First-principles data

| crystal | symmetry | system | experiment | theory | remark | result |
|---|---|---|---|---|---|---|
| trigonal HgMg3Se3Te | P3m1 | (11-20) plane strained biaxially by +2.4% | - | HSE | - | (11-20) out-of-plane strain -2.197 % |
| CaMgAl | P-62m | - | - | GGA-PBEsol | - | computed E_g 0.00 eV |
| tetragonal Sr2TiPtO6 | I4/m | - | - | r2SCAN0 | - | volume per atom 11.8 Å3/atom |
| tetragonal LaScRu | P4/nmm | - | - | GGA-PBEsol | - | electronic density of states near the Fermi level (within about 0.2 eV) 0.785 states/eV per atom; modulus of rigidity (Hill average) 21.71 GPa; Young's modulus E in the Hill approximation 59.79 GPa; C11 88.25 GPa; C12 72.19 GPa; C13 73.33 GPa |
| vacancy-ordered double perovskite Rb2TiCl6 | Fm-3m | - | formation enthalpy = -1767 kJ/mol | LDA | doubtful: it includes the strain energy of another functional's geometry | formation energy from the elements -2.01 eV/atom |
| orthorhombic CaMg3AsSe2Cl | Immm | - | - | HSE | - | frequency of the highest optical mode at Γ in the computed cell 286.7 cm⁻¹; ΔH_mix relative to Ca4AsSe2Cl (I4/mmm) and Mg4AsSe2Cl (I4/mmm) 24.37 meV atom⁻¹ |
| rhombohedral TiSnPtS6 | R3 | (0001) plane strained biaxially by +2.4% | - | SevenNet-0+D3(BJ) (machine-learned potential) | doubtful: it relaxed to a cell whose proportions differ from the given one's by over 8% | elastic strain energy 7.663 meV atom⁻¹; half-trace of the in-plane stress tensor (compression negative) 2.660 GPa |
| cubic PdTl2Cl6 | Fm-3m | - | - | r²SCAN | - | formation energy from the elements -0.93 eV/atom |
| tetragonal ScGaAl2N4 | P-42m | - | - | AM05 | - | computed E_g 2.94 eV |
| monoclinic VSn2Se4Te2 | C2/m | - | - | SCAN+rVV10 | not the ground state | electronic density of states near the Fermi level (within about 0.2 eV) 0.527 states/eV per atom; spin polarisation near the Fermi level 28.58 %; largest local spin magnetic moment μ_spin 2.046 μ_B |
| tetragonal BeZnGe2As4 | I-4 | uniaxial strain ∥ [110]: -1% | - | GGA-PBEsol | - | wavenumber of the lowest-lying optical phonon at the Brillouin zone centre (negative if imaginary) 80.32 cm⁻¹ |
| orthorhombic SrZrF6 | Cmme | same cell size and shape as BaZrF6 | - | HSE06+BSE | - | binding energy of the lowest Q = 0 exciton 2.477 eV; lowest bright exciton energy 6.442 eV; BSE refractive index at 589 nm 1.603 |